Computed values

compound, space group, system, measured, method, remark, surface energy [J/m²]
hexagonal FeGe, P6/mmm, "(10-11) surface, 7.7 Å film", -, HSE06, doubtful: it includes the strain energy of another functional's geometry, 1.80
(10-10)-oriented MgZn2-type KAg2 surface, -, t_film = 5.0 Å, -, HSE06, doubtful: it includes the strain energy of another functional's geometry, 0.25
(10-10)-oriented Y3IrNi2Al3 surface, P-62m, t_film = 12.1 Å, -, r2SCAN, -, 1.56
(110)-oriented Fe2Ir surface, C2/m, t_film = 5.3 Å, -, SevenNet-0 (machine-learned potential), -, 2.85
(100)-oriented SrMgPd surface, Pnma, t_film = 7.5 Å, -, HSE06, doubtful: it includes the strain energy of another functional's geometry, 0.78
(001)-oriented Ti5NbZn6 surface, Immm, t_film = 11.9 Å, -, PBEsol, -, 1.87
(11-20)-oriented CaYPt4Sn2 surface, P-6m2, t_film = 11.3 Å, -, r2SCAN+SOC, doubtful: it includes the strain energy of another functional's geometry, 1.19
(001)-oriented NpS2 surface, P4/nmm, t_film = 7.5 Å, -, PBEsol+SOC, -, 0.63
(100)-oriented ScTiN surface, Pnma, t_film = 8.0 Å, -, r2SCAN, "doubtful: the cells may differ in a second way, such as a distortion that only some of them made, so their differences needn't come from the stated change", 1.84
Ca2PtAs2, C2/m, "(001) surface, 9.6 Å film", -, r2SCAN, -, 0.59
(110)-oriented RbKNaSb surface, F-43m, t_film = 14.4 Å, -, PBEsol, -, 0.26
Cs2NH5, Cm, "(010) surface, 4.4 Å film", -, r2SCAN, -, 0.12
Fe2O3, R-3c, "(10-11) surface, 7.8 Å film", "Fe2O3 (haematite, R-3c): mean surface energy = 1.357 J/m² (surface free energy in vacuo)", BEEF-vdW, doubtful: it includes the strain energy of another functional's geometry, 1.32
(010)-oriented Mg2ZrO4 surface, C2/m, t_film = 5.0 Å, -, PBEsol, -, 1.66
(101)-oriented Ti5Sb3 surface, I4/mcm, t_film = 9.6 Å, -, LDA, doubtful: it includes the strain energy of another functional's geometry, 1.23
(110)-oriented SrPtIn4 surface, Cmcm, t_film = 8.8 Å, -, r2SCAN, -, 0.84
(100)-oriented LaCu2P2 surface, I4/mmm, t_film = 5.8 Å, -, PBEsol, -, 1.45
(10-10)-oriented NbTi2C3 surface, P-3m1, t_film = 13.3 Å, -, LDA, doubtful: it includes the strain energy of another functional's geometry, 4.20
(010)-oriented GaBiO4 surface, Cmmm, t_film = 10.1 Å, -, PBEsol+D3, doubtful: it includes the strain energy of another functional's geometry, 1.00
(100)-oriented CoNiGe surface, Pmc2_1, t_film = 9.4 Å, -, LDA, doubtful: it includes the strain energy of another functional's geometry, 2.55
(111)-oriented L12 PuPd3 surface, Pm-3m, t_film = 4.7 Å, -, MACE-MPA-0 (machine-learned potential), -, 1.12
(10-11)-oriented vanadium(III) sulfide surface, R-3c, t_film = 9.3 Å, -, PBEsol, -, 1.16
Ca4Mg, I4/m, "(110) surface, 13.6 Å film", -, HISS, doubtful: it includes the strain energy of another functional's geometry, 0.50
Ra2Sn, Fm-3m, "(110) surface, 9.0 Å film", -, r2SCAN+SOC, -, 0.44
(11-20)-oriented Ga3AlPAs3 surface, P3m1, t_film = 7.9 Å, -, PET-OMAD-S (machine-learned potential), -, 0.65
(100)-oriented Ag2Cu5 surface, I4/mmm, t_film = 5.5 Å, -, r2SCAN, -, 1.44
(110)-oriented Ga2NP surface, Pmc2_1, t_film = 15.2 Å, -, PBEsol, -, 0.73
(001)-oriented CsHg2GaSe4 surface, I222, t_film = 13.7 Å, -, LDA, doubtful: it includes the strain energy of another functional's geometry, 0.25
(11-20)-oriented BaCaAu2As2 surface, P-3m1, t_film = 6.7 Å, -, HSEsol+SOC, doubtful: it includes the strain energy of another functional's geometry, 0.92
Pt7Au2, P-31m, "(0001) surface, 13.7 Å film", -, WC, doubtful: it includes the strain energy of another functional's geometry, 1.75
(001)-oriented CrRh2Te4 surface, C2/m, t_film = 5.9 Å, -, PBEsol, -, 1.11
LaScO3, P-6m2, "(11-20) surface, 11.9 Å film", -, r2SCAN, -, 1.70